PBEsol + Landauer transport run on Al at the Σ5(001) twist GB in fcc Ir, dopant on Ir site, 2.71 dopant atoms/nm² (remark: the same calculation in r2SCAN missed its lab check on pure metals' clean boundaries; may not be converged) finished: specific resistance added to the clean boundary's = 0.121 fΩ m², specific resistance = 0.722 fΩ m², mean electron reflection probability = 59.6 %, Landauer conductance per area = 0.8249 ×10¹⁵ S/m²
PBEsol + Landauer transport run on Al substituting for Cu at the (112)[1-10] symmetric tilt grain boundary in θ-CuAl2, GB solute coverage = 1.21 atoms nm⁻² (remark: the same calculation in r2SCAN missed its lab check on pure metals' clean boundaries; may include another fault beside the boundary; a lower structure may exist; may not be converged) finished: specific resistance added to the clean boundary's = 0.021 fΩ m², specific resistance = 0.537 fΩ m², mean electron reflection probability = 35.5 %, Landauer conductance per area = 0.6623 ×10¹⁵ S/m²